According to r²SCAN, K3BS3 (P21/c, no. 14) has a mass density of 2.01 g/cm^3, a decomposition energy ΔEd (compound minus competing phases) of -103 meV atom⁻¹ and an E_coh of 3.74 eV per atom.